## α-cristobalite SiO2(101) surface with 4.9 single silanol groups per nm², O atom (in H2IO3Si; bonded to H and O; accepting an H bond from O, donating an H bond to O) of the adsorbed product of the step O-SiH2I* + O3 → O-SiHI(OOOH)* (earlier: SiH2I2 binds at O-H and loses I as HI), at a coverage of 0.61/nm²
PBEsol ΔSCF on r2SCAN+rVV10 geometries results
remark: not checked against measurements; the product may have lower forms
O 1s core-level shift with respect to O bound to another O in gaseous O3: -2.05 eV

## wurtzite-structure GaN containing 12.5 at.% beryllium and 12.5 at.% germanium relative to total cations, fully relaxed, single Ga36Be6Ge6N48 SQS
r2SCAN+rVV10 results
unit-cell volume per cation site: 21.61 Å³
c/a: 1.629
⟨u⟩: 0.3772

## splitting of surface-bound WOF into adsorbed WF and one oxygen adatom on the silicon-terminated (112) face of tetragonal WSi2 precovered with 9.6 fluorine atoms per square nanometer, surface cell area 1.24 nm²
optB88-vdW//rev-vdW-DF2 results
remark: the same calculation in rev-vdW-DF2 missed its lab check on clean surfaces' barriers; the surface itself rearranges; the layer rearranges into a higher form than its reference, and a lower one may exist; the barrier may be too high, as the path starts above the reactants' lowest state; may include a further rebuilding of the surface
reaction barrier measured from the adsorbed reactant: 1.65 eV

## HfO4Zr (Pc), Al-Sc pair (Al_{Hf}–Sc_{Hf}), polar orthorhombic polymorph, (001) planes occupied alternately by hafnium and zirconium, defect with net charge -1, electron spin 1/2 and symmetry close to C1
HSE06 results
remark: this charge is never the stable one
sum of Al atomic spin populations: -0.01 electrons
sum of Hf atomic spin populations: 0.00 electrons
sum of O atomic spin populations: 1.02 electrons
sum of Sc atomic spin populations: 0.00 electrons
sum of Zr atomic spin populations: -0.01 electrons